Simulation summary

Task: estimate the r2SCAN meta-GGA result for an atomically thin sheet of AgSbGa2S5 (in-plane strain: +2%, biaxial).
Answer: avg. in-plane σ_2D (tension > 0) 2.409 N/m